[r²SCAN+rVV10] α-cristobalite SiO2(101) surface with 4.9 single silanol groups per nm², Hf atom (in HHfI2S; bonded to S and 2 I, and to 2 O of the surface) of the adsorbed product of the step O-HfI3* + H2S → O-HfI2(SH)* + HI (earlier: HfI4 binds at O-H and loses I as HI), coverage 0.61 per nm² (remark: the product may have lower forms): bond length Hf-S = 2.47 Å, shortest bond length Hf-I = 2.71 Å, longest bond length Hf-I = 2.75 Å, shortest bond length Hf-O (to the surface) = 1.92 Å, longest bond length Hf-O (to the surface) = 2.35 Å, height above the adsorbate-free surface's top heavy atom = 1.3 Å